r2SCAN gives FeN (space group F-43m, cubic) a theoretical lowest direct bandgap of 0.84 eV. HSE06 predicts that RbY(SeO<sub>3</sub>)<sub>2</sub> (space group Pnma, orthorhombic) has a theoretical lowest direct bandgap of 5.77 eV and a theoretical fundamental gap including spin–orbit effects of 5.74 eV.